DFT results

RhNi₃ in I4/mmm, lattice parameters set to CoNi₃ values
functional: r2SCAN+rVV10
magnetization M: 0.8 Bohr magnetons per atom

Co₃PtN in Pm3̄m
functional: LDA (VWN)
magnetization M: 1.0 Bohr magnetons per atom